gas-phase dissociative attachment (e + As(SH)3 → SH + As(SH)2⁻)
functional: r2SCAN-D4//ωB97X-D3(BJ)
remark: not checked against measurements
thermochemical reaction threshold ΔE(0 K): 0.71 eV

P substituting for Al at the Σ11 (113)[1-10] symmetric tilt grain boundary in L12 Al3Sc, 0.9 solute atoms per nm²
functional: r2SCAN meta-GGA
minimum P-Sc distance: 2.69 Å
minimum P-Al distance: 2.79 Å
QTAIM (Bader) atomic charge of the P solute: -1.86 e
additional expansion perpendicular to the boundary plane vs. the clean boundary: 0.00 Å

Al3Lu [Pm-3m], interstitial Al
functional: r2SCAN meta-GGA
remark: this method missed its lab check on diffusion in compounds
Em: 0.13 eV
sum of defect formation energy and migration barrier, stoichiometric crystal at 300 °C: 2.15 eV

P-4m2 Si3Ge doped with 1.5×10²¹ cm⁻³ N (4.17% of the Si sites), ordered alloy, periodic array of neutral dopants, site beside 4 Si, at the undoped r2SCAN lattice, site symmetry m, no spin-orbit coupling
functional: r2SCAN meta-GGA
remark: not checked against measurements; another form is close in energy, and other methods may prefer it
ΔEV on doping (host-core aligned): -0.076 eV
fraction of spectral weight preserved at the valence band edge: 78 %
atom-projected weight of N at the valence band edge EV: 3.4 %
valence band edge spin splitting (minority minus majority): -0.040 eV
CBM shift upon doping, with host-core alignment: 0.017 eV
unfolded spectral weight of the conduction band minimum: 93 %

wurtzite-structure GaN containing 12.5 at.% strontium and 12.5 at.% germanium relative to total cations, zero external stress, random alloy modelled by one Ga36Sr6Ge6N48 SQS
functional: DFT-LDA
remark: not checked against measurements
a: 3.244 Å
c-axis lattice constant: 5.250 Å

[Al(H2P2O7)(H2O)5]⁺(aq), octahedral, singlet, ligand bound by 1 phosphoryl O, protonated at phosphoryl O ×2; ligand, in any protonation state: pyrophosphate
functional: ωB97M-V/SMD//B3LYP-D4 with no outer waters
Wiberg bond order from Al to the ligand's phosphoryl O: 0.46
lowest Al–OH2 Wiberg bond index: 0.36
largest Al–O(water) Wiberg bond index: 0.37

hydroxylated α-cristobalite SiO2(101) with 4.9 single silanols per nm², reaction O-Co(C5H5)* + H2O + H2O → O-Co(OH)* + CpH + H2O (co-reactant's ligand exchange; following O-H* + CoCp2 → O-Co(C5H5)* + CpH; the grafted Co is bonded to one O and one OH of the surface), surface supercell of 1.63 nm²
functional: rev-vdW-DF2//r2SCAN+rVV10
remark: not checked against measurements; the reference surface isn't in its lowest form; the reference surface relaxed to a lower form
co-adsorption energy of both molecules before reaction, negative if bound: -1.49 eV
reaction energy ΔE, separated reactants → separated products: 0.54 eV
ΔE_rxn from the separated reactants to the adsorbed products, prior to desorption: -1.45 eV
desorption energy E_des of both volatile products: 1.99 eV

bcc W(110)/B/bcc W(110) junction with 12.3 B atoms per nm², stacking from bottom to top, close-packed rows parallel
functional: LAK + Landauer transport
remark: the same calculation in r2SCAN missed its lab check on sharp joins of pure metals; an idealized interface
AR: 1.18 fΩ m²
mean electron reflection probability: 45.2 %
ballistic Landauer conductance per unit area: 0.3820 ×10¹⁵ S/m²

amorphous indium zinc oxide (In:Zn = 1:2 in atomic ratio) with interstitial hydrogen, charge +1, hydroxyl O bonded to Zn at 2.02 Å and In at 2.15 and 2.26 Å, next O at 1.65 Å from H
functional: r2SCAN meta-GGA
remark: a learned potential made the glass; this method's wavenumbers just missed their lab check
O-H stretching vibration wavenumber without anharmonic correction: 2966 cm-1
r(O–H): 1.003 Å
Bader charge on H: 0.61 e

breaking of the Si-O bond in a cluster model of SiO2, Si(OH)3-OSi(OH)3, on reaction with HF2⁻ in the aqueous phase, 1 M etchant, 6 more waters treated explicitly, associative channel
functional: ωB97M-V/SMD//B3LYP-D4
remark: this method missed its lab check; the change with temperature is unreliable
largest free energy barrier at 80 °C measured from the reactants or any preceding minimum: 57.9 kJ mol⁻¹
log10(k_Eyring/s⁻¹) per bond at 80 °C with 1 mol/L etchant: 4.3

tungsten monocarbide [P-6m2], freestanding NW (wire axis ∥ [2-1-10], D = 1.21 nm), longitudinal transport at 300 K, one 32-atom W16C16 unit per period
functional: PBEsol on rescaled r2SCAN geometries
remark: not checked against measurements; functionals differ widely on its moments; its moments gain little, and may vanish with more k-points
ballistic quantum conductance at ΔEF = -0.2 eV: 5.88 G₀
ballistic quantum conductance at ΔEF = -0.1 eV: 6.73 G₀
ballistic quantum conductance at ΔEF = +0.1 eV: 8.14 G₀
ballistic quantum conductance at ΔEF = +0.2 eV: 7.47 G₀

gaseous AsCl2(OtBu), name: (tert-butoxy)dichloroarsine
functional: ωB97M-V without VV10//ωB97X-D3(BJ)
electric dipole moment: 2.10 D

a-InGaZnO4 cooled at a rate of 3 × 10¹² K/s, O atom (bonded to 4 In; 3.82 Å from the defect) at interstitial H (charge +1; as a hydroxyl; nearest metals Ga at 2.3 Å, Ga at 2.6 Å, In at 2.8 Å, In at 3.1 Å and In at 3.1 Å)
functional: r2SCAN meta-GGA
remark: such values missed their lab check; a learned potential made the glass
oxygen-17 quadrupolar coupling C_Q: 2.99 MHz
quadrupole asymmetry parameter η: 0.36

elemental ruthenium [P63/mmc], molybdenum impurity atom on the (0001) facet, unreconstructed vicinal (01-19) surface, alternating A and B steps, mean terrace width 10.5 Å, Mo substituting for a surface Ru atom at the foot of the close-packed B step (triangular microfacet), one Mo per 8.1 Å of step length
functional: DFT (PBEsol)
Mo site moment, m(Mo): 0.0 μB

monoclinic HfO2 [P21/c], As on Hf's site, net spin 0 μB at charge -3 and 1 μB at charge -4
functional: HSE06 hybrid DFT
remark: one charge is never the lowest (negative U); the same atoms are lower as another defect; a lower electronic state was found; it has rearranged away from the named sites; from an extrapolated curve; such values missed their lab check
relaxation energy in charge state -4, from the equilibrium geometry of charge state -3: 3.38 eV

gas-phase reaction SbFCl2 → SbCl2 + F
functional: ωB97M(2)//PBE0-D3(BJ)
bond dissociation enthalpy (BDE) at 298 K: 452.7 kJ mol⁻¹

gas-phase dissociative attachment (e + AgCl(PH3) → PH3 + AgCl⁻)
functional: PBE0-D3(BJ)//ωB97X-D3(BJ)
remark: not checked against measurements
thermochemical reaction threshold ΔE(0 K): -0.18 eV

cadmium(II) selenide [P63mc], extrinsic stacking fault (ESF) on (0001), repeat distance 53 Å
functional: r2SCAN meta-GGA
remark: not checked against measurements
theoretical decrease in band gap: 0.024 eV
valence band edge shift with respect to the perfect crystal: 0.006 eV
conduction band offset relative to the perfect crystal (positive upward): -0.018 eV

an extra Mo atom in organosilicate glass (SiCOH) with CH2 as a quarter of its bridges, charge +3, Fermi level at mid-gap, mean over cells' lowest sites
functional: r2SCAN+rVV10 on r2SCAN geometries
remark: not checked against measurements; the glass is a bond-switching model
insertion energy relative to bulk Mo: 9.52 eV
formation energy with μ_Mo set to the energy of an isolated Mo atom: 3.54 eV

host Zn-O bond close to the interface of an amorphous Al2O3 film on amorphous InGaZn4O7, 0.1 Å into the amorphous InGaZn4O7 from interface 2, total charge 0, reaction: Zn-O + H2O → Zn-OH + H-O
functional: r2SCAN + harmonic transition-state theory
remark: one path at one site in one model; the bonds that change differ from those named; an end point may not be fully relaxed; more than one step, with one saddle converged; only H's modes are counted, with one too many at the saddle; no tunnelling; not checked against measurements
hydrogen/deuterium rate ratio of the forward reaction at 125 °C: 1.0
hydrogen/deuterium rate ratio of the forward reaction at 400 °C: 1.0

aqueous-phase silicon–germanium bond oxidation of Si(GeH3)(OH)2-GeH3 (a model cluster for SiGe) with H2O2 as the oxidant and F⁻ present, 3 additional explicit water molecules, 1 M preassociated etchant, stepwise oxidation
functional: r2SCAN-D4/SMD//B3LYP-D4
remark: this method missed its lab check; the change with temperature is unreliable; ωB97M-V's barriers for Ge and SiGe are far above those from measured etch rates
log10(k_Eyring/s⁻¹) per bond at 80 °C with 1 mol/L pre-associated etchant: 6.9

Si2Cl6 adsorbed on Si-terminated TaSi2(10-12)
functional: rev-vdW-DF2
remark: this method missed its lab check on binding energies
ΔG of adsorption at 200 °C and a pressure of 10 Pa, harmonic adsorbate model: 0.79 eV
ΔG of adsorption at 300 °C and a pressure of 10 Pa, harmonic adsorbate model: 1.05 eV
ΔG of adsorption at 400 °C and a pressure of 10 Pa, harmonic adsorbate model: 1.31 eV

F-terminated bixbyite In2O3(111) (3.4 F nm⁻²), reaction In(NH3)* + 3 F* → In vacancy + InF3(NH3)(g) at a top In atom (originally bonded to 3 O and 3 F), cell area 1.78 nm²
functional: HSE06-D3(BJ)//r2SCAN+rVV10
remark: not checked against measurements; a state may be metastable
energy to desorb the etch product: 5.47 eV

SiCl2I2(a) → SiCl2I(a) + I(a) on the Si-terminated (10-12) face of NbSi2
functional: RPBE//rev-vdW-DF2
remark: not checked against measurements
ΔE_rxn (species adsorbed separately): -1.28 eV

polar orthorhombic (Pca21) HfO2 with Zr on 75% of the cation sites, with the dopants filling adjacent cation planes in turn, normal to the polar phase's c axis, stress-free, Zr24Hf8O64 cell, uniform polarization reversal with oxygen crossing the cation planes, through Pbcm
functional: r2SCAN meta-GGA
remark: the same calculation in r2SCAN+rVV10 missed its lab check; real films switch at far lower fields
intrinsic coercive field from the maximum slope of the switching path, forward: 15.5 MV/cm
backward-switching intrinsic Ec, from the steepest gradient of the energy–polarization path: 15.5 MV/cm

gas-phase silylation Cu(dmap)2 + SiH4 → Cu(SiH3)(dmap) + Hdmap, Hdmap: 1-dimethylamino-2-propanol, dmap: 1-dimethylamino-2-propoxide
functional: transition-state theory with Eckart tunneling on PBE0-D3(BJ)//ωB97X-D3(BJ)
remark: not checked against measurements
log10 of the high-pressure-limit rate constant (cm³ molecule⁻¹ s⁻¹) at 100 °C: -24.2
log10 of the high-pressure-limit rate constant (cm³ molecule⁻¹ s⁻¹) at 200 °C: -21.8
log10 of the high-pressure-limit rate constant (cm³ molecule⁻¹ s⁻¹) at 300 °C: -20.2
log10 of the high-pressure-limit rate constant (cm³ molecule⁻¹ s⁻¹) at 400 °C: -19.0

Sc2RuIn [P4/mmm]
functional: RPBE
remark: not checked against measurements
combined area of the spin-up and spin-down Fermi surfaces: 17.0 Å⁻²
mean Fermi velocity vF: 6.25 ×10⁵ m/s
electronic density of states at the Fermi energy, N(EF): 0.356 states/(eV atom)

the aqueous cleavage of the Ge-Ge bond of Ge(GeH3)3-GeH3 (a cluster model of germanium) by OH⁻, 3 further explicit waters, etchant at 1 mol/L, direct path with no adduct
functional: ωB97M-V/SMD//B3LYP-D4
remark: this method missed its lab check; ωB97M-V's barriers for Ge and SiGe are far above those from measured etch rates
gas-phase electronic energy component of the Gibbs free energy of activation at 25 °C: -5.1 kJ mol⁻¹
implicit solvation term in ΔG‡ (25 °C): 74.3 kJ mol⁻¹
ZPE part of the Gibbs barrier (25 °C): -3.1 kJ mol⁻¹
thermal contribution to the activation enthalpy (excluding zero-point energy) at 25 °C: -1.6 kJ mol⁻¹
activation entropy term −TΔS‡ at 25 °C: 57.0 kJ mol⁻¹

amorphous Ga2O3, O atom (bonded to 3 Ga; 3.27 Å from the defect) at an O vacancy (charge +2; the missing O was bonded to 4 Ga; nearest metals Ga at 2.1 Å, Ga at 2.2 Å, Ga at 2.3 Å, Ga at 2.4 Å and Ga at 3.3 Å)
functional: r2SCAN meta-GGA
remark: such values missed their lab check; a learned potential made the glass
oxygen-17 quadrupolar coupling C_Q: 5.14 MHz
quadrupole asymmetry parameter η: 0.50

perovskite SrHfO3 with 1 Hf for Sr and 1 Sr vacancy in 8 formula units, lowest arrangement found, stress-free, space group Pmm2, pseudocubic axes a ≤ b ≤ c
functional: DFT (PBEsol)
remark: not checked against measurements
lattice constant a: 4.007 Å
unit-cell dimension b: 4.044 Å
c lattice parameter: 4.069 Å
V per formula unit: 65.94 Å³
avg. ∠M–X–M (X = anion linking MX₆ octahedra): 152.9 °

short-circuited ZrB2/wz-AlN/ZrB2 heterostructure (B-terminated electrodes, all layers (0001)-oriented), tFE = 8 cation layers, ZrB2 (AlB2 type) strained to match the FE, single domain, abrupt metal/FE interfaces
functional: r2SCAN+rVV10
remark: not checked against measurements
out-of-plane polarization change ΔPz from the layered hexagonal phase to the film-center structure at zero field: 138.4 μC/cm2
displacement field D in the middle of the film: 141.8 μC/cm2
relative change in out-of-plane lattice spacing from bulk to film center at the same in-plane lattice: 0.1 %
average out-of-plane polar cation–anion displacement in the bulk: 0.59 Å

gas-phase TaBr5···Al(C2H5)3 adduct formed prior to ligand exchange to Ta(C2H5)Br4 and Al(C2H5)2Br, singlet spin state
functional: PW6B95-D3(BJ)//ωB97X-D3(BJ)
remark: not checked against measurements
enthalpy relative to the separated reactants at 298 K: -52.6 kJ mol⁻¹